1. α-cristobalite SiO2(101) with 4.9 NH2 per nm², reaction N-H* + MoOCl4 → N-MoCl4(OH)*, 1.63 nm² cell: r²SCAN+rVV10 (remark: this method missed its lab check on barriers; other bonds change too; the saddle may be that of another motion; the slab has a lower form; the surface is metastable, as it has a lower form) activation barrier (from the adsorbed state) 1.51 eV, transition-state energy (relative to the separated reactants) 0.23 eV
2. hydroxylated rutile SnO2(110) surface, terminal OH density 4.7 nm⁻² and bridging OH density 4.7 nm⁻², reaction O-H* + Hf(NMe2)4 → O-Hf(NMe2)3* + HNMe2 (Hf(NMe2)4 = tetrakis(dimethylamido)hafnium) at a full inhibitor layer of (dimethylamino)trimethylsilane (bound by SiMe3(NMe2) + H* → SiC3H9* + C2H7N; 2.3 per nm²), A = 1.29 nm², P = 10 Pa: transition-state theory on optB88-vdW//r²SCAN+rVV10 (remark: not checked against measurements; from a constrained structure, not a true saddle; may be too low, as electrons probably enter the slab's coarsely sampled conduction band; sensitive to the slab's thickness; with estimated vibrations) log10 of the rate constant of the reaction from the adsorbed state in s⁻¹ (250 °C) -13.4
3. amorphous HfO2 surface with an OH density of 6.7 nm⁻², reaction [C3H3N2]H* + Hf(NMe2)4 → [C3H3N2]Hf(NMe2)3* + HNMe2 (Hf(NMe2)4 = tetrakis(dimethylamido)hafnium) at a full inhibitor layer of imidazole (bound by imidazole + OH* → C3H3N2* + H2O; 3.3 per nm²), less one molecule per cell,, lateral cell area: 1.19 nm²: ωB97M-V//r²SCAN+rVV10 (remark: not checked against measurements; an unconfirmed saddle; one patch of a glass that a learned potential made; other bonds change too) transition-state energy (relative to the separated reactants) -1.18 eV, activation barrier (from the adsorbed state) 0.24 eV
4. amorphous Al2O3 surface with an OH density of 7.2 nm⁻², (cyclopentadienyl)indium adsorbed on a full inhibitor layer of (dimethylamino)trimethylsilane (bound by SiMe3(NMe2) + H* → SiC3H9* + C2H7N; 2.7 per nm²), less one molecule per cell,, A = 1.11 nm², P = 10 Pa: transition-state theory on r²SCAN+rVV10 (remark: not checked against measurements; one patch of a glass that a learned potential made; the slab has a lower form; with estimated vibrations) log10 of the equilibrium fractional coverage by the intact molecule, ignoring reactions (250 °C) -4.6
5. TiN(111) with F adsorbed at full coverage in the would-be N positions of the next layer, reaction Ru(dmbd)(CO)3 → Ru(dmbd)(CO)2* + CO (Ru(dmbd)(CO)3 = tricarbonyl(2,3-dimethylbutadiene)ruthenium), lateral cell area: 0.93 nm²: optB88-vdW//r²SCAN+rVV10 (remark: r2SCAN+rVV10 missed its lab check on barriers; a higher saddle may lie on the way) activation barrier (from the adsorbed state) 1.62 eV, transition-state energy (relative to the separated reactants) 0.91 eV
6. β-Si3N4(0001) with 6.0 OH and 6.0 NH per nm², carrying the product of O-H* + Mo(PhEt)2 → O-Mo(PhEt)(PhEt·H)*, reaction Mo(PhEt)(PhEt·H)* + H2 → Mo(PhEt·H)(H2)* + PhEt (with the co-reactant's H-H bond parted), lateral cell area: 1.50 nm²: ωB97M-V//r²SCAN+rVV10 (remark: not checked against measurements; the reference surface relaxed to a lower form; the slab has a lower form; the surface rearranged as it relaxed) reaction energy (from the separated reactants to the separated products) 0.59 eV
7. Ru (0001), bare, reaction Ru(EtCp)2 → C14H17Ru* + H* (by C-H scission; Ru(EtCp)2 = bis(ethylcyclopentadienyl)ruthenium) at a full inhibitor layer of (tert-butyl)(dimethylamino)dimethylsilane (bound by SiMe2(tBu)(NMe2) → SiC8H20N* + ½ H2; 1.9 per nm²), lateral cell area: 1.57 nm²: r²SCAN+rVV10 (remark: an unconfirmed saddle; the inhibitors move aside, over an unknown barrier) reacting C-H distance at the transition state 1.50 Å, reacting H-Ru distance at the transition state 2.17 Å, reacting C-Ru distance at the transition state 2.40 Å
8. clean Mo(110) vs. amorphous SiO2 with 4.1 OH/nm², initial uptake of dicarbonyl(cyclopentadienyl)cobalt with no inhibitor, precursor supplied at 10 Pa: transition-state theory on r²SCAN+rVV10 (no better than guessing on published processes) (remark: this method missed its lab check on sticking probabilities; first steps on ideal surfaces, not a film's selectivity; one patch of a glass that a learned potential made; the slab has a lower form; this approach missed its lab check on selectivity; uptake on Mo(110) may be too high; uptake on SiO2 may be too low) log10 of the uptake rate on Mo(110) over that on SiO2 (150 °C) 17.9, log10 of the uptake rate on Mo(110) over that on SiO2 (250 °C) 15.4, log10 of the uptake rate on Mo(110) over that on SiO2 (350 °C) 13.6
9. W (110), bare, reaction [C2H6N]* + HfI4 → I* + [C2H6N]HfI3 at a full inhibitor layer of bis(dimethylamino)dimethylsilane (bound by SiMe2(NMe2)2 → SiC4H12N* + C2H6N*; 1.3 per nm²), A = 1.48 nm², P = 10 Pa: transition-state theory on optB88-vdW//r²SCAN+rVV10 (remark: not checked against measurements; an unconfirmed saddle; with estimated vibrations) log10 of the rate constant of the reaction from the adsorbed state in s⁻¹ (250 °C) 4.6, log10 of the reaction probability per collision (250 °C) -7.7
10. bare Mo(110), reaction C8H20NSi* → CH2* + C7H18NSi* at a full inhibitor layer of butyl(dimethylamino)dimethylsilane (bound by SiMe2(nBu)(NMe2) → SiC8H20N* + ½ H2; 2.0 per nm²), 1.54 nm² cell: optB88-vdW//r²SCAN+rVV10 (remark: r2SCAN+rVV10 missed its lab check on layers' densities and losses; the products may lie far above their lowest places) reaction energy (to the adsorbed products) -0.12 eV
11. GaN(0001) with three OH and one H2O per four surface Ga atoms, reaction O-H* + Hf(NMe2)4 → O-Hf(NMe2)3* + HNMe2 (with further changes of bonds; Hf(NMe2)4 = tetrakis(dimethylamido)hafnium), lateral cell area: 1.05 nm²: rev-vdW-DF2//r²SCAN+rVV10 (remark: not checked against measurements; other bonds change too; the gaseous product is hardly bound there; the polar slab has an unscreened field; the slab has a lower form) reaction energy (from the separated reactants to the adsorbed products) -2.05 eV
12. wurtzite CoO(0001) with 5.7 bridging OH per nm² (a model of native cobalt oxide), reaction Ru(PhEt)(Et-chd) → Ru(PhEt)* + Et-chd (Ru(PhEt)(Et-chd) = (1-ethyl-1,4-cyclohexadiene)(ethylbenzene)ruthenium), A = 1.40 nm², P = 10 Pa: transition-state theory on optB88-vdW//r²SCAN+rVV10 (remark: r2SCAN+rVV10 missed its lab check on sticking probabilities; a lower path may exist; crowded by its periodic images; this method nearly closes the oxide's gap) Arrhenius activation energy of the reaction from the adsorbed state (250 °C) 1.07 eV, log10 of the rate constant of the reaction from the adsorbed state in s⁻¹ (250 °C) 3.4
13. Cu2O(100), 5.6 bridging OH per nm², as native-oxide model for Cu, with O-MoF5* from MoF6 + O-H* → O-MoF5* + HF, reaction MoF5* + H2 → MoHF4* + HF, A = 1.43 nm², P = 10 Pa: transition-state theory on HSE06-D3(BJ)//r²SCAN+rVV10 (remark: not checked against measurements; a lower path may exist; a spin crossing wasn't calculated; its electronic state is in doubt; the precursor's own reaction is doubtful; the saddle covers only part of the step) Arrhenius activation energy of the reaction from the adsorbed state (250 °C) 1.10 eV, log10 of the rate constant of the reaction from the adsorbed state in s⁻¹ (250 °C) 0.2, log10 of the reverse rate constant in s⁻¹ (250 °C) 11.8, log10 of the reaction probability per collision (250 °C) -12.9
14. amorphous WO3 with 4.1 OH per nm² (a model of tungsten's native oxide), carrying the product of O-H* + Mo(cht)(CO)3 → O-Mo(CO)3(cht·H)*, reaction Mo(CO)3(cht·H)* + H2 → Mo(CO)2(cht·H)(H2)* + CO, 1.46 nm² cell: r²SCAN+rVV10 (remark: one patch of a glass that a learned potential made; the precursor's own reaction is doubtful) lower bound on the transition state's imaginary frequency 111 cm-1
15. Si(100)-(2×1) surface with one NH2 and one H per dimer and all NH2 groups aligned on one side of the row, reaction Si-H* + Hf(MeCp)2Me(OMe) → Si-Hf(MeCp)2(OMe)* + CH4 (Hf(MeCp)2Me(OMe) = methoxo(methyl)bis(methylcyclopentadienyl)hafnium), lateral cell area: 1.18 nm²: HSE06-D3(BJ)//r²SCAN+rVV10 (remark: not checked against measurements; the gaseous product is hardly bound there) reaction energy (from the separated reactants to the adsorbed products) -0.48 eV
16. a-MoO3 surface (4.1 OH nm⁻²) representing the native oxide of molybdenum, reaction [C4H9S]* + Ru(tmm)(CO)3 → [C4H9S]Ru(tmm)(CO)2* + CO (Ru(tmm)(CO)3 = tricarbonyl(trimethylenemethane)ruthenium) at a full inhibitor layer of butanethiol (bound by BuSH + OH* → C4H9S* + H2O; 4.1 per nm²), lateral cell area: 1.46 nm²: rev-vdW-DF2//r²SCAN+rVV10 (remark: not checked against measurements; one patch of a glass that a learned potential made) reaction energy (from the separated reactants to the adsorbed products) 1.06 eV, reaction energy (from the separated reactants to the separated products) 1.16 eV